Simulation summary

Bi₂Se₃, sheet
functional: HSE06
computed smallest direct gap: 1.806 eV